| formula | symmetry | theory | width of hyperbolic range [eV] | mean interband ε2 from 800 to 2500 nm |
|---|---|---|---|---|
| Sr2PdCuSb2 | P-6m2, hexagonal | r2SCAN+rVV10 | 0.45 | 7.4 |
| Sr3MgPt8 | R3m, rhombohedral | r2SCAN | 0.00 | 35 |
| Ca4IrZn3 | Pmm2, orthorhombic | r2SCAN | 0.00 | 31 |
| Ba2RhCuN | P4/mmm, tetragonal | r2SCAN+rVV10 | 0.00 | 11 |
| Sc2MgZr4 | Cmmm | r2SCAN | 0.00 | 44 |
| Fe2AuAl | I4/mmm, tetragonal | r2SCAN | 0.00 | 30 |
| LaPd5Al2 | Immm, orthorhombic | r2SCAN | 0.00 | 32 |
| PtBi2Se | R-3m, rhombohedral | r2SCAN+rVV10 | 0.00 | 38 |
| Zr2Ni6Ga | P-3m1, trigonal | r2SCAN | 0.00 | 45 |
| BaPdZnSn2 | P4/nmm, tetragonal | r2SCAN | 0.00 | 29 |
| BaMgGa2Sn2 | P-3m1 | r2SCAN | 0.00 | 39 |
| La2Al7 | P-3m1, trigonal | r2SCAN | 0.00 | 52 |
| BiScSbO6 | P-31c | r2SCAN | 0.09 | 0.74 |
| V7Au | I4/mmm, tetragonal | r2SCAN | 0.00 | 71 |
| Ni2IrTe4 | C2/m | r2SCAN | 0.00 | 44 |
| Sr2Zn4In3Sn | P-4m2, tetragonal | r2SCAN | 0.00 | 23 |